Pt3In4 in No. 166 by PBEsol => formation energy -0.43 eV per atom
TaPd in No. 123 by MS2 (remark: doubtful: it includes the strain energy of another functional's geometry) => formation energy -0.31 eV per atom
Mg3ZnSTe3 in No. 25 by SevenNet-0 (machine-learned potential) => formation energy -0.91 eV per atom
Ru2N in Pnnm by r²SCAN+SOC => formation energy 0.41 eV per atom
In2AlN2Sb in No. 156 by LDA (remark: doubtful: it includes the strain energy of another functional's geometry) => formation energy -0.29 eV per atom
K3MgCuBiO6 in No. 5 by PBEsol => formation energy -1.40 eV per atom
Sc4In2CN in No. 164 by r2SCAN => formation energy -1.04 eV per atom
HfZr4TaN6 in No. 156 by PBEsol => formation energy -1.77 eV per atom
HfAg2In in No. 216 by rMS-RPBEl => formation energy -0.02 eV per atom
Hf2Mo in I4/mmm by HSE06 (remark: doubtful: it includes the strain energy of another functional's geometry) => formation energy 0.05 eV per atom
Sn3TiS2Se3 in No. 156 by HSE06 (remark: doubtful: it includes the strain energy of another functional's geometry) => formation energy -0.44 eV per atom
Mg3CdO2S2 in C2 by LDA (remark: doubtful: it includes the strain energy of another functional's geometry) => formation energy -1.87 eV per atom
Bi3SbSe6 in No. 6 by PET-MAD-S 1.6+D3(BJ) (machine-learned potential) => formation energy -0.41 eV per atom
Ca2Co2Ge2C in C2/m by PET-OMat-S (machine-learned potential) => formation energy -0.43 eV per atom
In2AlGaTe4 in No. 8 by PET-OMat-S (machine-learned potential) => formation energy -0.33 eV per atom
Y2Zn in I4/mcm by r2SCAN => formation energy -0.20 eV per atom